DFT results

Calculations on the (100) surface of IrO2 in P42/mnm (9.0 Å film) with DFT-PBEsol yield a surface energy per unit area of 2.26 J/m^2.
With DFT (r2SCAN), we obtain for In substituting for Sn in SnSi5Ge6 in P3m1 (1 in 4) a substitutional energy of -0.11 eV.
With MACE-MPA-0+D3(BJ) (machine-learned potential), we obtain for BiSbSeTe2 in C2/m a volume per atom of 31.1 Å³ per atom.
In experiments on PbSe (Fm-3m), the electron affinity is 4.2 eV. Calculations on a freestanding sheet of lead selenide (PbSe) in Cmcm (N = 2 layers) with DFT (LDA) yield an E_vac − E_CBM of 3.79 eV.
With DFT (r2SCAN), we obtain for a (100) slab of Ga3Zr in I4/mmm (5.9-Å-thick slab) (remark: doubtful: it includes the strain energy of another functional's geometry) a surface energy per unit area of 1.59 J/m^2.
With DFT-PBEsol, we obtain for Si_Ga in Ga2Th in P6/mmm ((0001)-oriented, in-plane biaxial strain of -0.75%, 1 of 16 sites doped) an a-axis length of 4.188 Å, a unit-cell edge length c of 4.206 Å, an average distance from the dopant site to its 3 nearest neighbors of 2.412 Å and a per-atom volume change ΔV/V_0 of -0.389 %.
Calculations on Sn_Al in ordered AlSb0.5As0.5 in P-4m2 (1/16 substitution) with PBE+D3 (remark: doubtful: it includes the strain energy of another functional's geometry) yield a substitutional energy of 1.26 eV.
With DFT-PBEsol, we obtain for a (010) slab of monoclinic hafnium oxide (5.2-Å-thick slab) an ionisation energy of 3.86 eV.
Calculations on ScB2 in Cmmm with DFT (LDA) yield an electronic density of states near the Fermi level (within about 0.4 eV) of 0.304 states/eV per atom.
Calculations on NbTa2Hf2CN4 in Cm with DFT-PBE yield an electronic density of states near the Fermi level (within about 0.4 eV) of 0.336 states/eV per atom.
With DFT-PBE, we obtain for a (101) slab of Ru2LaP2 in I4/mmm (11.3-Å-thick slab) an electronic density of states near the Fermi level (within about 0.2 eV) of 0.629 states/eV per atom.
Calculations on neutral Sr_i in distrontium cuprate (Sr2CuO3) in Immm (30-site supercell) with DFT (r2SCAN) yield an electronic density of states near the Fermi level (within about 0.4 eV) of 0.178 states/eV per atom.
Calculations on a (11-20) slab of SnPb2Se3 in P-3m1 (8.5-Å-thick slab) with DFT-PBEsol yield a surface energy per unit area of 0.35 J/m^2.
Calculations on Al_B in AlB2-type magnesium diboride (1/16 substitution) with PBE+D3(BJ) (remark: doubtful: it includes the strain energy of another functional's geometry) yield a substitutional energy of 2.80 eV.
With hybrid DFT (HSE06), we obtain for a (110) film of Mg2Si (about 11 Å thick) an E_vac − E_CBM of 3.52 eV.
With HSEsol, we obtain for a sheet of MoSeTe in P63mc (2 layers) a computed lowest direct band-gap energy E_dir of 1.305 eV.